First-principles data

[RPBE ΔSCF on r2SCAN+rVV10 geometries] Rh(111) (clean surface), C atom (in C5H5Ru; bonded to H, 2 C and Ru; one of 5 alike) of reacted RuCp2 (split into C5H5Ru (on Rh) and C5H5 (on Rh)), coverage 1.01 per nm² (remark: its lab check passed, but had no case like this; other products may be lower): C 1s core-level binding energy relative to EF (calibrated against one experimental peak) = 284.49 eV
[rev-vdW-DF2//r2SCAN+rVV10] H-terminated 4H-SiC(0001̄) (one H per top C) with 12.2 H per nm² replaced by Br, reaction H(surface) + HBr(g) → Br(surface) + H2(g), 0.98 nm² cell (remark: r2SCAN+rVV10 missed its lab check on metals; a rebuilt layer, which a real surface needn't reach; on the hexagonally stacked one of this polytype's two terraces): mean reaction energy between zero coverage and this coverage = 1.23 eV, incremental reaction energy, averaged from 9.2 per nm² up to this coverage = 1.49 eV
[RPBE//r2SCAN+rVV10] hydroxylated monoclinic HfO2(-111), with 2.3 terminal OH and 2.3 bridging OH per nm², reaction O-H* + Cu(hfac)2 → O-Cu(hfac)* + Hhfac (first ligand exchange), 1.31 nm² cell (remark: not checked against measurements; a bond of the adsorbed molecule has already changed): adsorption energy of the reactant before it reacts (negative values mean binding) = 0.83 eV
[DFT-r2SCAN] MgZnO2 (Pmc21) with Hf on 3.12% of the Zn sites (6.6×10²⁰ cm⁻³), ordered alloy, periodic array of neutral dopants, at the undoped r2SCAN lattice (remark: not checked against measurements): mean linear strain ε_lin if the fixed-cell constraint were released = 0.340 %, εa, dopant-induced strain along a with the cell relaxed = 0.136 %, free-cell lattice strain along b = 0.155 %, relative c-axis expansion expected on cell optimization = 0.730 %, (Δa/a)/N_dopant = 5.14 Å^3, computed ΔEg from dopant-induced strain only = -0.040 eV
[binary-encounter-Bethe (BEB) theory on Hartree-Fock orbitals with an ωB97M-V threshold] gaseous TeMePh, name: methyl(phenyl)tellurium (remark: not checked against measurements): total electron ionization cross section at 50 eV = 20.0 Å², total electron ionization cross section at 70 eV = 20.7 Å², total electron ionization cross section at 100 eV = 19.7 Å², total electron ionization cross section at 200 eV = 15.2 Å², total electron ionization cross section at 500 eV = 8.70 Å², total electron ionization cross section at 1000 eV = 5.23 Å²
[rev-vdW-DF2] the reaction RuCl2* → RuCl* + Cl* on Ru/Si-terminated CsCl-type RuSi(110) precovered with 14.4 Si per nm², 0.97 nm² cell (remark: the saddle has no imaginary mode on a rigid slab; a lower path, on which other bonds change too, may exist): ruthenium-chlorine distance in the activated complex (bond being broken) = 2.61 angstrom, net atomic Bader charges summed over the adsorbate in the transition state = -1.45 e, ΔZPE‡ (forward) = -0.01 eV
[DFT-r2SCAN] substitutional Ga on an Hf site near the amorphous HfO₂/amorphous InGa₃Zn₂O₈ interface, 1.9 Å into the amorphous HfO2 from interface 1, at a site bonded to 6 O (remark: one site in one model; involves a charge at which the stack's own anions bond to each other; not converged with the cell's size; the same calculation in HSE06 missed its lab check): (+1/-1) charge transition level above the VBM of amorphous InGa₃Zn₂O₈ = 0.92 eV
[r2SCAN+rVV10] layered hexagonal Al₀.₇₅Sc₀.₂₅N alloyed with Zn and Hf (2.08% and 2.08% of the cation sublattice, respectively), flat layers imposed, stress-free, one quasi-random Al34Sc12HfZnN48 cell: average Bader charge of Al = 2.51 e, average Bader charge of Sc = 1.88 e, average Bader charge of Zn = 1.13 e, average Bader charge of Hf = 2.37 e, average Bader charge of N = -2.32 e
[DFT-PBEsol] polar orthorhombic (Pca21) Hf0.5Zr0.5O2 with La on 12.5% of the cation sites and compensating vacancies on 3.12% of the O sites, clamped to the polar phase's (111) plane at 0% biaxial strain, in its own lowest orientation, one quasi-random Hf14Zr14La4O62 cell (remark: not checked against measurements): smallest pseudocubic lattice constant = 5.121 angstrom, bpc (apc ≤ bpc ≤ cpc) = 5.161 angstrom, max(apc, bpc, cpc) = 5.265 angstrom
[RPBE//rev-vdW-DF2] decomposition of HCHO* to CH₂* + O* over Ru(0001) in the presence of coadsorbed cyclopentadienyl (Cp) at 1.9 nm⁻², 1.59 nm² cell (remark: the clean surface's cell may differ in width): coverage-induced shift of the transition-state energy from its clean-surface value, both relative to the gas phase = 0.14 eV
[LAK on r2SCAN geometries] amorphous oxide of Ga and Zn in the atomic ratio 1:1, Ga atom (bonded to 4 O at 1.86 to 1.90 Å), defect-free, quenched sample 8 (remark: such values missed their lab check; a learned potential made the glass): nuclear quadrupole coupling constant C_Q of ⁷¹Ga = 13.6 MHz
[DFT-r2SCAN] baddeleyite (zirconium oxide), Sr–C complex (Sr_Zr–C_O), charge -2, on the O site with 4 Zr at 2.15 to 2.27 Å: atoms-in-molecules (AIM) charge of one oxygen atom 3.0 Å from the defect's center = -1.29 e, Bader charge on a single O atom at 3.1 Å from the defect centre, the lower of 2 distinct values there = -1.36 e, net Bader charge of one oxygen atom located 3.1 Å from the center of the defect, for the higher-valued of 2 kinds of site there = -1.30 e, average Bader charge of 2 O atoms 3.3 Å from the defect center (lower-valued of 2 types at that distance) = -1.34 e, net Bader charge of one oxygen atom located 3.3 Å from the center of the defect, for the higher-valued of 2 kinds of site there = -1.28 e, atoms-in-molecules (AIM) charge of one oxygen atom 3.5 Å from the defect's center = -1.34 e
[DD-r2SCAN] hafnium zirconate in Pc, Ag substituting for Hf (Ag_Hf), net spin 1 μB at charge -2 and 0 μB at charge -3 (remark: the host also self-traps holes; such barriers missed their lab check, and real ones can be far lower): ΔEb for h⁺ capture (Marcus), initial charge state -3 = 0.97 eV
[HSE06 on r2SCAN geometries] amorphous oxide of Ga and Zn in the atomic ratio 5:1, O atom (bonded to 2 Ga and 1 Zn; 3.83 Å from the defect) at interstitial H (charge +1; as a hydroxyl; nearest metals Ga at 2.4 Å, Ga at 2.4 Å, Ga at 2.8 Å, Ga at 3.0 Å and Ga at 3.1 Å) (remark: such values missed their lab check; a learned potential made the glass): oxygen-17 quadrupolar coupling C_Q = 5.46 MHz
[DFT-r2SCAN] amorphous oxide of In and Ga in the atomic ratio 1:5, O atom (bonded to 1 In and 2 Ga; 3.67 Å from the defect) at interstitial H (charge +1; as a hydroxyl; nearest metals Ga at 2.3 Å, Ga at 2.6 Å, Ga at 2.8 Å, Ga at 2.8 Å and Ga at 2.8 Å) (remark: not checked against measurements; a learned potential made the glass; without the cell's charged background, about 0.2 eV higher per unit of positive charge; with the core hole its sign may differ): O 1s binding energy shift in the initial-state approximation, relative to the O mean in the pristine film = -0.26 eV, initial-state oxygen 1s core-electron binding energy minus that of the same atom without the defect = 0.02 eV
[DFT-PBEsol] Al grain boundary diffusion along the Σ9 (221)[11̄0] symmetric tilt boundary in fcc Ir (remark: the same calculation in r2SCAN missed its lab check): migration energy of the Al–vacancy pair on Ir sites along [11̄0] = 1.58 eV, migration energy of the Al–vacancy pair on Ir sites along [114̄] = 1.81 eV, Em(Al_i) along [11̄0], interstitial or interstitialcy = 1.03 eV, Em(Al_i) along [114̄], interstitial or interstitialcy = 3.49 eV